{"compound": "WMo2Se4S2", "space_group": "P3m1", "method": "r²SCAN+rVV10", "remark": "without LO-TO splitting", "top optical phonon [cm⁻¹]": 425}
{"compound": "Cu2Ge3O8", "space_group": "C2/m", "method": "r2SCAN", "remark": "without LO-TO splitting", "top optical phonon [cm⁻¹]": 736}